rhombohedral Ag₆IF₁₂ (R3̄) / r2SCAN / nearest neighbours (I–F) 2.00 Å / nearest neighbours (Ag–F) 2.22 Å
orthorhombic Rb₄Au₂BiSb (Amm2) / r2SCAN+rVV10 / nearest neighbours (Au–Sb) 2.65 Å / nearest neighbours (Au–Bi) 2.74 Å / nearest neighbours (Rb–Au) 3.57 Å
hexagonal Y₂Sn (P6̄2m) / r2SCAN / nearest neighbours (Y–Sn) 3.07 Å
RbK2TbV2O8 (P-3m1) / r2SCAN / nearest neighbours (V–O) 1.65 Å / nearest neighbours (Tb–O) 2.26 Å / nearest neighbours (K–O) 2.59 Å / nearest neighbours (Rb–O) 3.07 Å